{"compound": "2H-AlN", "system": "Sb_N defect, most favourable atomic arrangement for each defect charge", "method": "hybrid DFT (HSE06)", "remark": "not checked against measurements", "minimum eigenvalue of the elastic dipole tensor P(q = +2), electron chemical potential at the VBM (positive for a defect that expands the host) [eV]": 20.3, "middle principal elastic dipole moment at charge +2, Fermi level at VBM (sign convention: positive expands the crystal) [eV]": 27.5, "maximum principal elastic dipole, charge +2, E_F − E_VBM = 0 (positive for expansion) [eV]": 34.9}